Computed values

| compound | symmetry | system | method | volume [Å³ per atom] |
|---|---|---|---|---|
| IrB | Pnma | - | DFT-LDA | 10.9 |
| AgGaAl5 | P4/mmm | - | N12 | 17.2 |
| PtCo3Al4 | P4/mmm | - | DFT-LDA | 11.8 |
| IrPdCuAl | F-43m | - | DFT-LDA | 13.0 |
| BaLaNO | Cm | - | r2SCAN+D3(BJ) | 19.7 |
| Ta2VCN2 | Pm | - | PET-OMAD-S (machine-learned potential) | 10.7 |
| Rb2NbF4 | Fmmm | - | PET-OMat-S (machine-learned potential) | 20.0 |
| MgSnF6 | R-3 | - | vdW-DF | 13.3 |
| ZrS2 | Pca21 | - | GGA-PBEsol | 19.4 |
| Cr2Ni3Pt3 | Fmmm | - | GGA-PBEsol | 12.7 |
| YAg2GaSi | Cmcm | - | MACE-MPA-0 (machine-learned potential) | 19.4 |
| La3ScS | Pm-3m | - | M06-SX | 35.3 |
| LiYPdSi | F-43m | - | GGA-PBEsol | 16.2 |
| Al3BN2Sb2 | Cm | - | HSE03 | 15.9 |
| BaMg | P4/mmm | - | GGA-PBEsol | 39.2 |
| Tl4CuAg3S4 | I-42m | - | r2SCAN+rVV10 | 22.5 |
| TiPtS2Se2 | P-3m1 | - | r2SCAN+D3(BJ) | 20.6 |
| Ti2BTe | R-3m | - | WC | 16.1 |
| MgCd4Te5 | I-4m2 | -3% biaxial strain in the (001) plane | r²SCAN | 34.2 |
| KCoSe2 | R3m | - | ωB97X | 21.3 |
| InGa3S4Te2 | Cm | - | GGA-PBEsol | 26.7 |
| Ba2AgAu | P3m1 | - | WC | 39.0 |
| NaSr2AcTe2Se2 | P2/m | +1% uniaxial strain along [010] | GGA-PBEsol | 32.7 |
| CuSi2P3 | Imm2 | - | GGA-PBEsol | 17.7 |
| MgAg2Cu | I4/mmm | -2.4% biaxial strain in the (110) plane | DFT-LDA | 14.7 |
| SrAu2Sn2 | I4/mmm | - | optPBE-vdW | 26.5 |
| BaHfBi2 | R-3m | +2% biaxial strain in the (0001) plane | r2SCAN+SOC | 34.8 |
| In2SiSTe2 | P3m1 | - | SevenNet-0 (machine-learned potential) | 27.6 |
| B3PAsSb | Imm2 | at 3 GPa | OFR2 | 14.1 |
| MgHgZn2Te4 | P3m1 | -1% biaxial strain in the (0001) plane | PBE0 | 31.2 |
| Sc2GeSe | R-3m | - | vdW-DF3-opt1 | 20.1 |
| AuAl | Pm-3m | - | MS2 | 15.9 |